We ran LC-ωPBE-D3(BJ)/SMD//B3LYP-D4 with no outer waters and a literature proton hydration energy on [Ir(OH)2(H2O)4]²⁺(aq) ⇌ [Ir(OH)3(H2O)3]⁺(aq) + H⁺(aq) (remark: the same calculation in ωB97M-V/SMD missed its lab check; the method's mean absolute error on like measurements is 4.1 log units) and found that its pKa (25 °C) is -1.2.
We ran ωB97M-V/SMD//B3LYP-D4 with 12 explicit outer waters on the aqueous equilibrium [PdCl2(H2O)2] ⇌ [PdCl2(OH)(H2O)]⁻ + H⁺ (remark: this method missed its lab check; the method's mean absolute error on like measurements is 1.6 log units) and found that its pKa (25 °C) is 4.4 and its standard Gibbs energy of reaction (ΔrG°) at 25 °C is 25.0 kJ mol⁻¹.